## CdSSe (Se fraction 0.8125)/InAs0.5625P0.1875Sb0.25 heterojunction, pseudomorphic on GaSb(110)
HSE06 with spin–orbit coupling results
remark: this method failed a lab check: barrier for electrons
electron barrier from the first layer into the second: -0.116 eV

## In0.1875Al0.5625Ga0.25Sb/Al0.625Ga0.375As0.0625Sb0.9375 heterojunction, pseudomorphic on GaAs0.0625Sb0.9375(001)
HSE06 with spin–orbit coupling results
electron barrier from the first layer into the second: 0.0253 eV
hole barrier from the first layer into the second: 0.130 eV
calculated first layer's gap: 1.16 eV
calculated second layer's gap: 1.32 eV

## AlAs0.25P0.75/AlAs0.125P0.875 on GaP(001)
HSE06 with spin–orbit coupling results
electron barrier from the first layer into the second: -0.0126 eV
hole barrier from the first layer into the second: 0.111 eV
calculated first layer's gap: 1.98 eV
calculated second layer's gap: 2.07 eV

## InGaAs (In fraction 0.3125)/Al0.4375Ga0.5625As0.9375Sb0.0625 heterojunction, pseudomorphic on GaAs(001)
HSE06 with spin–orbit coupling results
electron barrier from the first layer into the second: 0.646 eV
hole barrier from the first layer into the second: 0.241 eV
calculated first layer's gap: 0.878 eV
calculated second layer's gap: 1.77 eV